Simulation summary

| Formula | Symmetry | System | Functional | Remark | Result |
|---|---|---|---|---|---|
| ScInS3 | Cmc2_1, #36 | S on the In site (S_In) | r2SCAN+rVV10 with HSE06 band edges | - | zero-phonon line (ZPL) for electron capture at q = 0 1.54 eV; Franck-Condon shift dFC for capture of an electron by a center of charge 0 0.69 eV; mean phonon energy of the q → q − 1 electron-capture transition with q = 0 26 meV; Huang–Rhys factor (lower bound) for electron capture in the 0 charge state 26.3; classical NMP barrier (e⁻ capture, initial charge state 0) 0.27 eV; emission peak energy for radiative electron capture in charge state 0 0.86 eV |
| NiSi64 | P-43m | (111) surface, ending in Ni over 16 Si, from the bulk band edges | r²SCAN | - | ionisation energy 5.1 eV |
| hexagonal GaN | - | Sc-Zn pair (Sc_Ga–Zn_Ga) | HSE | - | net spin moment at charge 0 1 μB; net spin moment at charge -1 0 μB |
| monoclinic ZrO2 | P21/c | Ca on Zr's site next to Ga on Zr's site | HSE | the host may rearrange around Ca_Zr–Ga_Zr(0); the host may rearrange around Ca_Zr(0) | binding energy (isolated defects minus complex) for Ca_Zr⁰ + Ga_Zr⁰ ⇌ (Ca_Zr–Ga_Zr)⁰ 1.04 eV |
| KLi4NbO5 | P-1, #2 | N on the O site (N_O), site 2i at 0.42 0.71 0.87 | r2SCAN with HSE06 band edges | further charges may be stable | emission FWHM at room temperature for electron capture in charge state 0 0.74 eV |
| AgZnVO4 | I-4, #82 | vanadium on the Zn site | HSE | further charges may be stable | trap level Et − Ev (3+/2+) 0.23 eV; trap depth Ec − Et (3+/2+) 3.54 eV; trap level Et − Ev (2+/+) 1.22 eV; trap depth Ec − Et (2+/+) 2.54 eV; trap level Et − Ev (+/0) 3.01 eV; donor ionization energy (+/0) 0.75 eV |
| wurtzite AlN | P6_3mc, #186 | N interstitial (N_i) | r2SCAN with HSE06 band edges | - | acceptor ionization energy (0/−) 2.81 eV; trap depth Ec − Et (0/−) 2.79 eV; trap level Et − Ev (−/3−) 5.10 eV; trap depth Ec − Et (−/3−) 0.50 eV |
| anatase TiO2 | - | diffusion of interstitial Ag, q = +2, unpaired electrons: 1 | HSE | this method missed its lab check | Em (3D) 1.02 eV |